{"compound": "a-TiO2(001) (a = anatase), initially bare, with 7.0 O per nm² each replaced by 2 F", "system": "1.28 nm² cell", "method": "r2SCAN+rVV10", "remark": "the starting surface has a lower form", "mean Bader charge (added F bonded to 1 Ti) [e]": -0.57, "mean F-Ti bond length (added F bonded to 1 Ti) [Å]": 1.742}
{"compound": "GaN(10-10) terminated with one F per top Ga and one H per top N, after adsorption of 2.0 HF per nm²", "system": "0.99 nm² cell", "method": "r2SCAN+rVV10", "mean Bader charge (added F bonded to 1 H) [e]": -0.77, "mean F-H bond length (added F bonded to 1 H) [Å]": 0.946}
{"compound": "clean rutile GeO2(110) surface after O → 2 Cl exchange at 0.9 O sites per nm²", "system": "1.07 nm² cell", "method": "r2SCAN+rVV10", "remark": "sensitive to the slab's thickness", "mean Bader charge (added Cl bonded to 1 Ge) [e]": -0.54, "mean Cl-Ge bond length (added Cl bonded to 1 Ge) [Å]": 2.162}
{"compound": "initially bare Nb(110), after adsorbing 26.1 O per nm²", "system": "0.92 nm² cell", "method": "r2SCAN+rVV10", "remark": "a rebuilt layer, which a real surface needn't reach", "mean Bader charge (added O bonded to 4 Nb) [e]": -1.27, "mean O-Nb bond length (added O bonded to 4 Nb) [Å]": 2.151}
{"compound": "initially bare monoclinic WO3(001), after adsorbing 0.9 HF per nm²", "system": "1.08 nm² cell", "method": "r2SCAN+rVV10", "mean Bader charge (added F bonded to 1 H and 1 W) [e]": -0.75, "mean F-W bond length (added F bonded to 1 H and 1 W) [Å]": 2.326, "mean F-H bond length (added F bonded to 1 H and 1 W) [Å]": 0.987}
{"compound": "F/Ru(10-10) with 2.2 F atoms nm⁻² adsorbed on the originally clean surface", "system": "0.92 nm² cell", "method": "r2SCAN+rVV10", "remark": "not fully relaxed; r2SCAN+rVV10's magnetism here may be an artefact", "mean Bader charge (added F bonded to 2 Ru) [e]": -0.66, "mean F-Ru bond length (added F bonded to 2 Ru) [Å]": 2.108}
{"compound": "C(100)-(2×1):H diamond, one H per dimer atom, loaded with 4.0 adsorbed HCl per nm²", "system": "1.01 nm² cell", "method": "r2SCAN+rVV10", "remark": "a rebuilt layer, which a real surface needn't reach", "mean Bader charge (added H bonded to 1 C) [e]": 0.00, "mean H-C bond length (added H bonded to 1 C) [Å]": 1.073}
{"compound": "hydroxylated bixbyite Y2O3(111), with 3.1 bridging OH per nm², after adsorbing 0.5 HCl per nm²", "system": "1.94 nm² cell", "method": "r2SCAN+rVV10", "mean Bader charge (added H bonded to 1 O) [e]": 0.56, "mean H-O bond length (added H bonded to 1 O) [Å]": 0.964}
{"compound": "rearranged clean β-Si3N4(0001) + 2.7 H(ads) per nm²", "system": "1.50 nm² cell", "method": "r2SCAN+rVV10", "mean Bader charge (added H bonded to 1 Si) [e]": -0.70, "mean H-Si bond length (added H bonded to 1 Si) [Å]": 1.472}
{"compound": "Ge(111), with one H on each top Ge atom, after adsorbing 2.4 O per nm²", "system": "1.25 nm² cell", "method": "r2SCAN+rVV10", "mean Bader charge (added O bonded to 1 Ge and 1 H) [e]": -1.20, "mean O-Ge bond length (added O bonded to 1 Ge and 1 H) [Å]": 1.805, "mean O-H bond length (added O bonded to 1 Ge and 1 H) [Å]": 0.964}
{"compound": "initially bare α-MoO3(010), after replacing 0.8 O per nm² by 2 Cl each", "system": "1.29 nm² cell", "method": "r2SCAN+rVV10", "remark": "a rebuilt layer, which a real surface needn't reach; the slab may be too thin", "mean Bader charge (added Cl bonded to 1 Mo) [e]": -0.42, "mean Cl-Mo bond length (added Cl bonded to 1 Mo) [Å]": 2.263}
{"compound": "O/Ta(110) with 9.8 O atoms nm⁻² adsorbed on the originally clean surface", "system": "0.92 nm² cell", "method": "r2SCAN+rVV10", "mean Bader charge (added O bonded to 3 Ta) [e]": -1.24, "mean O-Ta bond length (added O bonded to 3 Ta) [Å]": 2.051}
{"compound": "initially bare Si(111), with adatoms and rest atoms (2×2), after adsorbing 11.7 Br per nm²", "system": "1.53 nm² cell", "method": "r2SCAN+rVV10", "remark": "a rebuilt layer, which a real surface needn't reach; this coverage is unstable against its neighbours, or a lower structure was missed", "mean Bader charge (added Br bonded to 1 Si) [e]": -0.67, "mean Br-Si bond length (added Br bonded to 1 Si) [Å]": 2.228}
{"compound": "α-quartz SiO2(10-10) with 7.6 vicinal silanols per nm², after adsorbing 0.8 HF per nm²", "system": "1.31 nm² cell", "method": "r2SCAN+rVV10", "mean Bader charge (added H bonded to 1 O) [e]": 0.59, "mean H-O bond length (added H bonded to 1 O) [Å]": 0.962}